Compound & Symmetry & System & Method & Remark & Result & lab value \\
\hline
Zr2N & P42/mnm & (100) surface, 10.7 Å film & DFT-LDA & - & work function 2.8 eV & - \\
SnFe3 & - & (0001) slab, around 8 angstroms thick, outermost tin swapped out for germanium & PW91 & - & work function 4.6 eV & - \\
(101)-oriented beta-Zn2BaAs2 surface & I4/mmm, tetragonal & 3.9 Å thick film & DFT (PBE) & - & surface energy 0.6 J/m2 & - \\
MoTiSe4 & - & atomically thin sheet & revPBE & - & density of states within about 0.4 eV of the Fermi level 0.582 states/eV per atom & - \\
Bi2Te3-type In2Te3 & R-3m, rhombohedral & atomically thin sheet, 1 monolayer & PBE+D3(BJ) & - & formation energy -0.1 eV/atom & - \\
calcite-type InBO3 & - & neutral indium monovacancy (V(In)), 40 atoms/cell & r2SCAN meta-GGA & - & net spin moment of the cell 3 μB; largest spin moment on one atom 0.218 μB & - \\
PtPdSi2 & Pmn21 & - & DFT (PBEsol) & - & bulk modulus 185 GPa & - \\
fcc Pt & - & - & DFT (PBEsol) & - & lattice constant a 3.918 Å & a = 3.924 Å (cubic) \\
(0001)-oriented hcp Tc surface & P6_3/mmc, hexagonal & 17.6 Å thick film & DFT (PBEsol) & - & work function 4.8 eV & Tc (P63/mmc): work function = 4.88 eV (polycrystal) \\
In4GaAs2Sb3 & R3m & (11-20) surface, 9.0 Å film & LAK & - & ionization potential 4.9 eV & - \\
InZnScO4 & R3m, rhombohedral & - & DFT (PBEsol) & - & formation energy -2.3 eV/atom & - \\
ordered GeSe0.75S0.25 & R3m, rhombohedral & - & DFT-LDA & - & electron effective mass 0.43 m_e & - \\
AlMoTiC & P-6m2, hexagonal & - & DFT-LDA & - & lattice constant a 2.989 Å; lattice constant c 13.37 Å & - \\
ordered Sc0.8In0.2N & R-3m, rhombohedral & neutral interstitial oxygen (O(i)), vs. pure elements, 30 atoms/cell & DFT-LDA & doubtful: it includes the strain energy of another functional's geometry & formation energy -0.8 eV & - \\
ordered Ge1.5Si1.5N4 & Pm, monoclinic & - & r2SCAN meta-GGA & - & lattice constant a 7.811 Å; lattice constant b 2.993 Å; lattice constant c 7.837 Å & - \\
(110)-oriented zinc-blende BiGa surface & F-43m, cubic & 11.4 Å thick film & DFT (PBE) & doubtful & density of states within about 0.2 eV of the Fermi level 0.060 states/eV per atom & - \\
Tl2O & R-3m & sheet, 4 layers & r2SCAN+rVV10 & doubtful & hole mass (harmonic mean over directions) 0.263 m_e & - \\
Ge2TiSiN4O2 & P1, triclinic & - & DFT-LDA & doubtful: it includes the strain energy of another functional's geometry & energy of mixing from GeSiN2O and GeTiN2O in the P21 structure 16.77 meV/atom & - \\
AlNi & - & (11-20) slab, thickness ≈ 8 Å, indexed as {110} in the underlying cubic cell, Sn substituted for the outermost Al & DFT (PBE) & - & work function 4.4 eV & - \\
orthorhombic RuB2 & - & - & DFT (PBEsol) & - & density of states within about 0.4 eV of the Fermi level 0.256 states/eV per atom & - \\
(100)-oriented In4AgNi surface & I422, tetragonal & 10.2 Å thick film & DFT (PBE) & - & mean distance to the nearest neighbour 2.711 Å; distance between the film's outermost nuclei 8.874 Å; shortest distance between two atoms 2.643 Å & - \\
Ge4H & - & atomically thin sheet, Br-terminated in place of the outermost H & DFT (PBEsol) & - & mean distance to the nearest neighbour 2.402 Å; height between the outermost atoms 15.24 Å; distance from a replaced site to the nearest atom of the rest of the film 2.319 Å & - \\
zinc-blende CdTe & F-43m & - & rSCAN & doubtful: it includes the strain energy of another functional's geometry & formation energy -0.6 eV/atom & formation enthalpy = -92.5 kJ/mol (single crystal, 298 K) \\
(11-20)-oriented MoTaC2 surface & P-6m2, hexagonal & 8.9 Å thick film & DFT (PBEsol) & - & density of states within about 0.2 eV of the Fermi level 0.549 states/eV per atom & - \\
TiRuO4 & Cmmm & (010) surface, 13.3 Å film & r2SCAN meta-GGA & doubtful: it includes the strain energy of another functional's geometry & surface energy 0.7 J/m2 & - \\
GaAl2TiO6 & R3, rhombohedral & - & DFT (PBEsol) & - & formation energy -2.7 eV/atom & - \\
NbW2Mo3 & Cmm2 & - & DFT (PBE) & - & lowest optical phonon at the zone centre (negative if imaginary) 66.55 cm⁻¹ & - \\
(110)-oriented half-Heusler SnPdZr surface & - & 6.7 Å thick film & vdW-DF-cx & - & work function 4.3 eV & - \\
(11-20)-oriented ordered Cd0.5Mg0.5S surface & P3m1, trigonal & 6.1 Å thick film & HSE06@PBE & - & electron affinity 3.3 eV & - \\
Ba4TiFeTa2O12 & I4/mmm & - & DFT (PBEsol) & - & density of states within about 0.4 eV of the Fermi level 0.177 states/eV per atom; spin polarisation near the Fermi level -85.10 %; largest spin moment on one atom 3.699 μB; energy of mixing from Ba2FeTaO6 and Ba2TiTaO6 in the P4/mmm structure -25.69 meV/atom & - \\
ZnCaF4 & I4_1/a, tetragonal & neutral zinc monovacancy (V(Zn)), 24 atoms/cell & DFT (PBE) & - & net spin moment of the cell 2 μB; largest spin moment on one atom 0.183 μB & - \\
WB4 & Immm, orthorhombic & molybdenum atom occupying a tungsten lattice site (Mo(W)), +1.5% biaxial strain in the (001) plane, 1/6 doping & DFT (PBE) & doubtful: it includes the strain energy of another functional's geometry & substitution energy -0.3 eV & - \\